## Li2CuAlP2 (I-42d)
r2SCAN, of the electrons alone, at long wavelengths results
RI: 3.022
Δn: 0.005

## LiPt2Ga4 (R-3m)
r2SCAN meta-GGA results
flat-surface absorptance averaged over the solar spectrum: 27 %
−Re(ε)/Im(ε) at a wavelength of 633 nm: 1.42
reflectivity R(λ = 633 nm): 72 %
visible light transmittance of a film 10 nm thick: 48 %
reflectivity difference ΔR between polarisations at λ = 633 nm: 2 points
second-highest principal plasma energy divided by the highest: 1

## Li2RhP2 (P4/mbm)
r2SCAN meta-GGA results
ΔHf: -0.86 eV atom⁻¹

## 1T-HfS2 (P-3m1)
evGW0 from PBE results
smallest direct gap from eigenvalue self-consistent GW0: 3.04 eV

## SrTa2S4 (Pmm2)
r2SCAN meta-GGA results
mass density: 6.52 g cm⁻³

## calcium magnesium silicide (Pnma)
r2SCAN meta-GGA results
mass density: 2.24 g cm⁻³
energy above the lowest-energy combination of other phases: -80 meV/atom
cohesion energy: 3.32 eV atom⁻¹

## Sr2FeH5F (I4mm)
r2SCAN+rVV10 results
magnetic moment per atom: 0.00 μB/atom

## Sc3IF8 (I4mm)
r2SCAN meta-GGA results
ΔHf: -3.88 eV atom⁻¹

## sodium lanthanum sulfide (P63/mmc)
r2SCAN meta-GGA results
cell volume per atom: 26.2 Å^3/atom

## Sr5Ca4C9S3 (P21)
r2SCAN meta-GGA results
cell volume per atom: 19.3 Å^3/atom

## ZrMo3 (Pm-3n)
r2SCAN meta-GGA results
ΔHf: 0.26 eV atom⁻¹

## CaPdPb (P-62m)
DFT (PBE) results
magnetic moment per atom: 0.00 μB/atom

## CsPt3PbBi2 (R-3m)
r2SCAN meta-GGA results
mass density: 9.79 g cm⁻³
cohesion energy: 3.72 eV atom⁻¹
density of states at the Fermi energy: 0.922 per eV per atom

## SrMn2Sb2 (P-3m1)
r2SCAN+rVV10 results
ΔHf: -0.66 eV atom⁻¹

## Zr4C3O (Pm-3m)
r2SCAN meta-GGA results
lowest principal value of ρe-ph at 300 K from the r2SCAN functional: 20.70 uOhm cm
ρ_max/ρ_min over crystal directions in r2SCAN: 1
phonon contribution to the resistivity at 77 K (Ziman formula, r2SCAN meta-GGA): 1.70 uOhm cm
temperature coefficient of the phonon-limited resistivity at 300 K in r2SCAN: 0.455 % per K
electron mean free time in the Drude model at 300 K: 8.8 fs
plasma energy ħω_p (r2SCAN): 5.20 eV

## ZrVP (I4/mmm)
r2SCAN meta-GGA results
mass density: 6.18 g cm⁻³
energy above the lowest-energy combination of other phases: 9 meV/atom
cohesion energy: 5.79 eV atom⁻¹
density of states at the Fermi energy: 0.47 per eV per atom